First-principles data

rock-salt magnesia, Ga-for-Mg substitution paired with a Ti-for-Mg substitution, charge -1, spin 1, about C2v symmetry, nucleus: Mg with 6 O at 2.10 to 2.15 Å, 2.87 Å from the atom with the most spin, mean of 4 alike | r²SCAN on HSE06 geometries (remark: the isotropic part lacks core polarization) | isotropic ²⁵Mg hyperfine coupling a: 0.39 MHz | axial ²⁵Mg hyperfine coupling b (A∥ = a + 2b): -0.25 MHz